First-principles data

Formula	Space group	System	Functional	Remark	Result
one-OH-one-H-per-dimer Si(100)-(2×1) with all OH on the same side of the row	-	etch step (*Si)2(*SiH)Si(OH) + HCl(g) → (*Si)2(*SiH)SiCl + H2O(g) (HCl replacing OH), surface unit cell of 1.18 nm²	r2SCAN+rVV10	-	ZPE correction to the activation energy from the adsorbed state 0.09 eV; ZPE correction to E_TS (referenced to separated reactants) 0.15 eV; ZPE correction to the adsorption energy before reaction 0.06 eV; zero-point correction to ΔE_r, non-interacting reactants to non-interacting products 0.06 eV
the reaction Hf(HI)(NH)* → Hf(NH)* + HI* on Hf/N-terminated HfN(100)	-	-	RPBE//rev-vdW-DF2	the program warned about an electronic state; freeing the products takes more than this barrier; a reactant or product has no intact minimum; further bonds break past the saddle	forward activation barrier from the adsorbed reactant 0.46 eV
non-crystalline InGaZnO₄	-	O atom (bonded to 2 Ga and 1 Zn at 1.82 to 1.98 Å), quenched sample no. 2, free of defects	r2SCAN with semicore states	such values missed their lab check; a learned potential made the glass	C_Q(¹⁷O) 4.71 MHz
non-crystalline In–Ga–Zn oxide with [In]:[Ga]:[Zn] = 2:3:1	-	Ga atom (bonded to 4 O; 3.69 Å from the defect) at an O vacancy holding one H (charge +1; as H on metal; the missing O was bonded to 1 In and 2 Ga; nearest metals Ga at 1.8 Å, In at 2.2 Å, Ga at 2.9 Å, Ga at 3.4 Å and Ga at 3.6 Å)	r2SCAN	such values missed their lab check; a learned potential made the glass; includes a lasting rearrangement of the glass	nuclear quadrupole coupling constant C_Q of ⁷¹Ga -25.7 MHz; quadrupole asymmetry parameter η 0.60
H-terminated Si(110) except at the reaction site	-	reaction SiH4(g) → SiH3* + H* (dissociative adsorption; SiH3 goes to the Ge atom and H to the Si atom) at two bonded surface atoms (bare Si and bare Ge), surface cell area 1.25 nm²	HSE06-D3(BJ)//r2SCAN+rVV10 with a CCSD(T) cluster correction	r2SCAN+rVV10 missed its lab check on barriers	surface reaction barrier from the adsorbed reactant, E_act 0.57 eV; TS energy vs. separated reactants 0.23 eV; activation energy for the back reaction 2.35 eV; ΔE‡_overall, largest rise from any state to a subsequent one 0.57 eV
4H-SiC(0001) slab with every top-layer silicon atom terminated by one hydrogen atom	-	reaction Si-H* + aniline → Si-NHPh* + H2, 0.98 nm² periodic slab, gas held at 10 Pa	transition-state theory on ωB97M-V//r2SCAN+rVV10	r2SCAN+rVV10 missed its lab check on sticking probabilities; on the hexagonally stacked one of this polytype's two terraces	log10 of the site-normalised net rate (s⁻¹) at 150 °C, parallel reactions not considered -19.9; log10 of the site-normalised net rate (s⁻¹) at 250 °C, parallel reactions not considered -16.3; log10 of the site-normalised net rate (s⁻¹) at 350 °C, parallel reactions not considered -13.8; log10 of the site-normalised net rate (s⁻¹) at 450 °C, parallel reactions not considered -12.0
Al3 Zr4	#191	Zr excess of 0.2 at.%	PBEsol + transition-state theory with r2SCAN vibrations	the same calculation in r2SCAN missed its lab check on diffusion in compounds; leaves out a mechanism that could be faster; a lower path may exist	E_a of Al net-transport diffusivity (not tracer) at 300 °C, ⊥ c 2.28 eV; lg(D_⊥c/(cm²/s)) of Al, net-transport non-tracer diffusivity, T = 100 °C -34.2; lg(D_⊥c/(cm²/s)) of Al, net-transport non-tracer diffusivity, T = 300 °C -23.5; lg(D_⊥c/(cm²/s)) of Al, net-transport non-tracer diffusivity, T = 400 °C -20.5
wurtzite ZnO with Li on 16.7% of the cation sites and Sc on 16.7% of the cation sites	-	stress-free, one quasi-random Zn32Li8Sc8O48 cell	LDA	not checked against measurements	thickness-mode electromechanical coupling coefficient kt² 23.5 %
the gas-phase dissociation HfF2(NH2)⁺ → HfF(NH2)⁺ + F	-	-	ωB97M-V//ωB97X-D3(BJ)	not checked against measurements	dissociation energy D_0 6.50 eV
fcc Ir	-	chromium–vacancy pair (VIr–CrIr), at the energy minimum of the migration path	r2SCAN	a rival form or path lies close; the same calculation in PBEsol missed its lab check	P_min, lowest principal value of the elastic dipole tensor P_ij (P > 0 for expansion) -16.4 eV; intermediate principal elastic dipole component (sign convention: positive = expansive) -16.4 eV; P_1 (elastic dipole principal values ordered P_1 ≥ P_2 ≥ P_3, positive for dilatation of the crystal) -15.9 eV
layered hexagonal (held flat) Al0.75Sc0.25N with O on 12.5% of the anion sites and compensating vacancies on 4.17% of the cation sites	-	stress-free, one quasi-random Al34Sc12N42O6 cell	LDA	not checked against measurements	energy relative to the wurtzite phase 69.3 meV per formula unit
non-crystalline In–Ga–Zn oxide with [In]:[Ga]:[Zn] = 5:1:6	-	Zn atom (neighbours O at 1.94, 1.96, 1.98 and 2.06 Å; nearest metal Zn at 2.92 Å; 2.43 Å from the defect) at interstitial H (charge +1; as a hydroxyl; nearest metals Zn at 2.4 Å, Zn at 2.5 Å, In at 2.5 Å, Zn at 2.5 Å and Ga at 2.6 Å)	HSE06 ΔSCF on r2SCAN geometries	not checked against measurements; a learned potential made the glass; without the cell's charged background, about 0.2 eV higher per unit of positive charge	Zn 2p binding energy relative to the average for zinc in the defect-free film 0.43 eV
wet-etch step in which aqueous HCl breaks the In-N bond of [In(OH)₃-NH₂]⁻ (model cluster for InN at high pH)	-	1 M pre-complexed etchant, +3 explicit H2O, new metal-ligand bond forms first	PBE0-D3(BJ)/SMD//B3LYP-D4	this method missed its lab check; includes the metal's uptake of water; the metal may hold too few waters	G_rel of the reactant complex (RC) at 25 °C, with the infinitely separated reactants set to zero -116.8 kJ mol⁻¹; ΔG_TS1 relative to the sum of the isolated reactants (In–Cl bond making, T = 25 °C) -104.1 kJ mol⁻¹; ΔG of the intermediate vs. separated reactants (bond intact, new ligand other than H2O on the metal, 25 °C) -132.1 kJ mol⁻¹; free energy of the second transition state (In–N bond breaking) relative to the isolated reactants at 25 °C -97.8 kJ mol⁻¹; product-complex free energy at 25 °C, referenced to the free reactants -112.3 kJ mol⁻¹
Te-substituted Pca2₁ ZrO₂, 3.12% of cation sites	-	fully relaxed, single Zr₃₁TeO₆₄ SQS	r2SCAN+rVV10	-	volume per cation 34.05 Å3; average polar anion displacement relative to the fluorite structure 0.284 Å
TiN(111) with θ(O) = 1 at the next N sites and θ(H) = 1/3 on top of the O	-	reaction O-H* + SiMe2(NMe2)2 → O-SiMe2(NMe2)* + HNMe2 (SiMe2(NMe2)2 = bis(dimethylamino)dimethylsilane), 0.93 nm² surface unit cell	r2SCAN+rVV10	this method missed its lab check on barriers; from a constrained structure, not a true saddle	E_TS − E_IS, with the adsorbed state as initial state (IS) 1.46 eV; apparent activation energy relative to the separated reactants 0.26 eV
Li and Nb co-doped wurtzite GaN (16.7% and 16.7% of cation sites, respectively)	-	fully relaxed, single Ga₃₂Li₈Nb₈N₄₈ SQS	r2SCAN+rVV10	-	mass density 5.446 g/cm3
sphalerite ZnTe	-	boron incorporated on the tellurium sublattice (BTe)	DD-RSH-CAM	-	zero-phonon line for electron capture in charge state -1 1.52 eV; relaxation energy for electron capture in charge state -1 0.37 eV; ⟨ħω⟩ (e⁻ capture, initial q = -1) 30 meV; Huang–Rhys factor S (lower bound, electron capture, q = -1) 12.1; classical NMP barrier (e⁻ capture, initial charge state -1) 0.90 eV; peak photon energy emitted if electron capture by the -1 charge state is radiative 1.15 eV
non-crystalline In-Ga oxide of metal composition In:Ga = 3:1	-	In atom (bonded to 5 O; to 6 O without the defect; 2.31 Å from the defect) at an O vacancy holding one H (charge +1; as H on metal; the missing O was bonded to 4 In; nearest metals In at 2.1 Å, In at 2.2 Å, In at 2.3 Å, In at 3.0 Å and Ga at 3.3 Å)	r2SCAN	not checked against measurements; a learned potential made the glass; without the cell's charged background, about 0.2 eV higher per unit of positive charge; with the core hole its sign may differ	In 1s XPS binding energy shift (initial-state approximation) referenced to the mean of all In sites in the defect-free film -0.48 eV; initial-state chemical shift of the In 1s XPS binding energy from the same atom's defect-free value 0.30 eV
the reaction CH2CCHCCH* → CH2CCHCC* + H* on Al/Rh-terminated RhAl(110)	-	-	rev-vdW-DF2	this method missed its lab check	forward activation barrier from the adsorbed reactant 1.17 eV; E_TS relative to the gas-phase reactant -2.14 eV
reaction PdH₂(g) + e⁻ → PdH⁺(g) + H(g) + 2e⁻	-	-	B2GP-PLYP-D3(BJ)//ωB97X-D3(BJ)	not checked against measurements; a species has a lower, rearranged form	0 K thermochemical limit for the reaction 9.66 eV
otherwise clean Si(001)-2×1 in which the first atom's dimer partner is one Ga atom	-	reaction H* + H* → H2(g) (recombinative desorption) at neighbouring atoms of two dimers in one row (Si-H and Si-H), surface cell area 2.36 nm²	RPBE//r2SCAN+rVV10	not checked against measurements; a bare dimer is flat rather than buckled in some state	ΔE_rxn (separated products) 1.68 eV; reaction energy to the adsorbed products, before desorption 1.93 eV
a-SiCN:H (39 at.% H, Si₃₆N₂₂C₂₈H₅₄)	-	reaction Si-C + CH3OH → Si-OCH3 + H-C of one molecule with one Si-C bond, representative scissile bond of 1.9 Å, attacked Si center bearing 1 N and 3 C, departing C bearing 1 H and 3 Si, angled 104°, 110° and 121° from that bond	r2SCAN on r2SCAN+rVV10 geometries	not checked against measurements; the glass is a bond-switching model	initial-state energy (molecule next to the bond) referenced to the free gas and the bare glass -0.21 eV
gaseous P(OEt)2	-	name: diethoxophosphorus	ωB97X-D3(BJ)	-	Hirshfeld atomic charge of P 0.18 e; Hirshfeld charge on each ethoxo ligand -0.09 e; P Hirshfeld spin population 0.78; Hirshfeld spin population on each ethoxo ligand 0.11
glassy Zn₂SiO₄	-	reaction Si-O + H2O → Si-OH + H-O of one molecule with one Si-O bond, at a representative 1.65 Å Si–O bond, with the attacked Si coordinated by 4 O, and the leaving O by 1 Si and 2 Zn at 117° and 134° to that bond	r2SCAN+rVV10	this method missed its lab check on reaction energies; a learned potential made the glass; other bonds change too; the search is unsure in glasses with a metal	Δ_rG at 25 °C and gas partial pressures of 1 bar each 0.87 eV; Δ_rG at 400 °C and gas partial pressures of 1 bar each 1.54 eV; Δ_rG at 900 °C and gas partial pressures of 1 bar each 2.39 eV
pair of neutral Sr and Ba atoms in vacuum	-	different orbitals for different spins, lowest state found	scalar-relativistic r2SCAN	-	⟨S²⟩ at 2.4 Å 2.08; ⟨S²⟩ at 2.6 Å 2.21; ⟨S²⟩ at 2.8 Å 2.31; ⟨S²⟩ at 3 Å 2.36; ⟨S²⟩ at 3.25 Å 2.40; ⟨S²⟩ at 3.5 Å 2.43
B-doped wurtzite AlN with B on 16.7% of cation sites	-	(0001)-oriented film at -1% biaxial strain, single Al₄₀B₈N₄₈ special quasirandom structure	r2SCAN+rVV10	not checked against measurements	a-axis lattice constant 2.988 Å; lattice parameter c 4.871 Å
pair of neutral Li and Ca atoms in vacuum	-	projectile: Li, target: Ca at rest, energy: lab frame, scattering: classical, potential: repulsive part, state: lowest found	scalar-relativistic r2SCAN	not checked against measurements	S_n(E = 117 eV) 51.0 eV Å²; S_n(E = 352 eV) 67.6 eV Å²; S_n(E = 1173 eV) 85.1 eV Å²; S_n(E = 3519 eV) 85.1 eV Å²
Ge(001)(2×1)-H	-	band of the bend of H bonded to two Ge (mixed with the bend of GeH bonded to two Ge; the lower in wavenumber of 2 such; one mode per cell) at the reacting site after the step H* + H* → H2(g) (with both atoms from the first of two neighbouring top atoms that aren't dimerised (GeH-H and GeH-H); each site atom also has an outer H), 2.6 nm² supercell	r2SCAN+rVV10	the product may have lower forms	vibrational frequency in the harmonic approximation 535 cm⁻¹; harmonic freq. (deuterated, H → D) 378 cm⁻¹
Si at the Σ5 (310)[001] symmetric tilt grain boundary in bcc Mo	-	1.27 solute atoms per nm²	PBEsol	the same calculation in r2SCAN missed its lab check	lowest segregation energy E_seg,min with respect to the most stable solute site in bulk Mo (negative if bound) -0.48 eV
Si2 Ti1	#70	interstitial silicon (Siᵢ), lowest-energy non-dumbbell interstitial found, in an open site, a < b < c setting	RPBE + dilute-defect thermodynamics	not checked against measurements	effective formation energy at 300 °C in the stoichiometric crystal 2.37 eV; effective formation energy at 300 °C with 0.2 at.% excess Si 1.44 eV; effective formation energy at 300 °C with 0.2 at.% excess Ti 3.14 eV
Nb(110) at a terrace loading of 4.9 Cl/nm²	-	etch step *NbOCl2 + *Cl → NbOCl3(g) (the Nb is an adatom, and takes Cl from the terrace), surface unit cell of 1.23 nm²	r2SCAN+rVV10	not checked against measurements; the initial surface has a lower form	reaction energy including product desorption 5.09 eV; reaction energy to the adsorbed products, before desorption -0.10 eV
the reaction cyclo[C(CHCH3)CHCHCHCHCH]* → cyclo[C(CHCH2)CHCHCHCHCH]* + H* on Ru(0001) precovered with 2.0 CN per nm²	-	1.02 nm² cell	rev-vdW-DF2	-	length of the breaking C-H bond in the transition state 1.55 Å; magnitude of the TS imaginary frequency with the slab atoms held fixed 924 cm⁻¹; net Bader charge of the adsorbate at the transition state -0.41 e; ZPVE correction to the forward barrier height -0.14 eV